## HfSn2GeO8 (space group Cmm2)
LDA results
effective mass of electrons: 0.29 m_0